formula; space group; method; nearest neighbours (Co–S) [Å]; nearest neighbours (Np–S) [Å]; nearest neighbours (Na–S) [Å]
Np2CoNaS4; Cmcm, orthorhombic; r²SCAN; 2.26; 2.75; 2.94